DFT results

[r2SCAN+rVV10] RbMgCrF₆ (space group P312), Ni on the Cr site, 1 in 6 (remark: doubtful: the run may have ended in a false, metastable or unconverged electronic or spin state): substitutional energy = 4.71 eV
[SevenNet-l3i5 (machine-learned potential)] CrPd3Au2 (space group P2/m), V substituting for Cr, 1 in 4: substitutional energy = -0.21 eV
[HSE06] BaAu₂SnS₄ (space group C222₁), Bi on the Sn site, 1 in 4 (remark: doubtful: it includes the strain energy of another functional's geometry): substitutional energy = 1.69 eV
[r2SCAN] RhPt₉Ni₂ (space group P4/mmm), Mn on the Ni site, 1 in 8: substitutional energy = -1.64 eV
[PBEsol] AuCu₆Sn₅ (space group Pm), Ge on the Sn site (site 4 of 5), 1 in 10: substitutional energy = 0.05 eV
[vdW-DF-cx] Ta₂Mo (space group C2/m), Fe on the Mo site, 1 in 12 (remark: doubtful: it includes the strain energy of another functional's geometry): substitutional energy = 0.28 eV
[r2SCAN] α-Sn (space group Fd3̄m), substitutional Y atom, 1 in 32 (remark: doubtful): substitutional energy = 0.72 eV
[r2SCAN+rVV10] quadruple perovskite CaMn₃V₄O₁₂, S on the O site, 1 in 24: substitutional energy = 4.16 eV
[SOGGA] Cu2HgSiSTe3 (space group Cm), Sb substituting for Te (site 1 of 2), 1 in 12 (remark: doubtful: it includes the strain energy of another functional's geometry): substitutional energy = 0.67 eV
[vdW-DF2] ScIn3GaN5 (space group Imm2), Ge substituting for In (site 1 of 3), 1 in 15 (remark: doubtful: it includes the strain energy of another functional's geometry): substitutional energy = -0.11 eV
[HSE06] Sr2SnO4 (space group P42/ncm), P substituting for O (site 1 of 3), 1 in 16: substitutional energy = 7.25 eV
[SevenNet-0 (machine-learned potential)] rock-salt GaTe (space group Fm3̄m), Fe on the Ga site, 1 in 27: substitutional energy = 0.41 eV
[rVV10] TlBr₂I (space group C2/m), Se on the Br site, 1 in 16: substitutional energy = 1.76 eV
[r2SCAN] HgZn3Se3Te (space group P3m1), S substituting for Te, 1 in 4: substitutional energy = -0.76 eV
[r2SCAN+SOC] D88 Ti₅Si₃, Au on the Ti site (15-fold site), 1 in 20: substitutional energy = 1.43 eV
[SOGGA] ScCoGa₃ (space group Pm3̄m), Li on the Ga site (14-fold site), 1 in 18: substitutional energy = -0.11 eV
[r2SCAN+rVV10] Ba₂Cu₃O₅ (space group C2/m), Zn on the Cu site (4-fold site), 1 in 15 (remark: doubtful: it includes the strain energy of another functional's geometry): substitutional energy = -0.95 eV
[GAM] Hf3SnSe6Te2, As substituting for Te (next to 3 Hf) in a sheet, 1 in 6 (remark: doubtful: it includes the strain energy of another functional's geometry): substitutional energy = 1.10 eV
[r2SCAN] Ta₂GaC MAX phase (space group P6₃/mmc), Co on the Ta site, 1 in 16: substitutional energy = 2.25 eV
[PET-OMat-S (machine-learned potential)] Pd20Te7 (space group R-3), Cl substituting for Te (12-fold site), 1 in 14: substitutional energy = 1.41 eV
[r2SCAN] CdSb₂ (space group I4₁22), Te on the Sb site, 1 in 16: substitutional energy = 0.14 eV
[r2SCAN] tetragonal LaVO₄ (space group I4₁/amd), Zn on the vanadium site, 1 in 6: substitutional energy = 11.28 eV
[r2SCAN] Sc2C (space group P-3m1), Pb substituting for Sc, 1 in 18: substitutional energy = 1.69 eV
[PBEsol] HfTaAg (space group P4/nmm), Mo on the Ta site, 1 in 8: substitutional energy = -0.21 eV